Calculated properties

Ti8Si in No. 139, (100) surface plane, 12.9-Å-thick slab
functional: HSE
vacuum work function: 3.71 eV

Ni5Pt6P in No. 71, (010) surface plane, 10.4-Å-thick slab
functional: BEEF-vdW
vacuum work function: 5.51 eV

Nb5Ta2 in No. 166, (0001) surface plane, 13.3-Å-thick slab
functional: GGA-PBEsol
vacuum work function: 3.94 eV

Cu5CsSe3 in No. 51, (100) surface plane, 14.9-Å-thick slab
functional: vdW-DF2
vacuum work function: 4.45 eV